First-principles data

compound	space group	case	theory	remark	maximum long-time d-shell magnetic moment in the paramagnetic phase [Bohr magnetons]	largest instantaneous d-electron local moment [Bohr magnetons]
rock-salt CrN	-	gold-for-chromium substitution, site fraction 1/16	PBEsol+DMFT	not the ground state	2.825	3.060
Ir3CoSi2 (iridium cobalt silicide)	Pmc2_1	neutral iridium vacancy (next to 8 Ir and 5 Si), 24 atoms/cell	PBEsol+DMFT	-	0.540	1.497
TaNb3Co8 intermetallic	P3m1	-	PBEsol+DMFT	-	0.391	1.766
Mn3Fe2Si3 (manganese iron silicide)	P6_3/mcm	cadmium-for-manganese substitution, site fraction 1/12	PBEsol+DMFT	-	2.386	2.882